Calculated properties

At the r2SCAN level, YAgSnS3 (Pnma) shows a heat of formation of -1.15 eV/atom.